amorphous In-Zn oxide (In:Zn = 2:1), O atom (bonded to 2 In and 2 Zn; 2.75 Å from the defect) at an O vacancy holding one H (charge -1; as H on metal; the missing O was bonded to 2 In and 2 Zn; nearest metals Zn at 2.1 Å, Zn at 2.2 Å, In at 2.5 Å, In at 2.5 Å and In at 3.2 Å) / LAK on r2SCAN geometries (remark: such values missed their lab check; a learned potential made the glass; the structure isn't a minimum in HSE06; it may ionize in a larger cell; metals trap two of the electrons, and in HSE06 such forms are almost never as stable as charge +1; includes a lasting rearrangement of the glass) / NQCC C_Q for ¹⁷O: 2.24 MHz
a-InGaO (In:Ga = 2:1), O atom (bonded to 1 In and 2 Ga; 3.86 Å from the defect) at an O vacancy holding two H (charge +2; as one H on metal and a hydroxyl; the missing O was bonded to 1 In and 2 Ga; nearest metals Ga at 1.8 Å, Ga at 2.0 Å, In at 2.6 Å, In at 3.3 Å and In at 3.3 Å) / HSE06 on r2SCAN geometries (remark: such values missed their lab check; a learned potential made the glass; includes a lasting rearrangement of the glass) / NQCC C_Q for ¹⁷O: 5.95 MHz